DFT results

LDA run on SnCa4P in P4/mmm, (101) surface plane, 8.2 Å film (remark: doubtful: it includes the strain energy of another functional's geometry) finished: γ_surf = 0.59 J/m2